Calculated properties

* magnesium zirconium bromide Mg2ZrBr6 (P3m1): DFT-r2SCAN heat of formation -1.62 eV per atom
* Th3MgRh2Pb3 intermetallic (P63mc), spin polarisation off: DFT-r2SCAN average volume per atom 26.7 A^3/atom